Simulation summary

HSE06 ΔSCF on r²SCAN+rVV10 geometries gives a surface Hf atom (bonded to 6 O, and to Cl of the adsorbate; 0.9 Å below the adsorbate-free surface's top heavy atom; one of 3 alike) beside intact adsorbed Si2Cl6 on bare (-111) surface of monoclinic HfO$_{2}$ (at a coverage of 0.76/nm²) (remark: its lab check passed, but had no case like this; at best metastable, as a reacted form is lower; less sure for a transition metal in a compound) a Hf 4f7/2 core-level shift with respect to the substrate line of 0.21 eV.